Simulation summary

Crystal & Theory & Remark & Activation barrier from the adsorbed reactant [eV] \\
\hline
loss of one O atom from adsorbed PFO to the Mo(110) surface, leaving PF* and O* & rev-vdW-DF2 & this method missed its lab check & 0.42 \\
conversion of the ring species cyclo[CH$_{2}$CH$_{2}$CH$_{2}$CH$_{2}$CH$_{2}$CH]* to cyclo[CH$_{2}$CH$_{2}$CH$_{2}$CH$_{2}$CHCH]* with release of H* onto Ru(0001) & r2SCAN+rVV10//rev-vdW-DF2 & the same calculation in rev-vdW-DF2 missed its lab check & 0.27 \\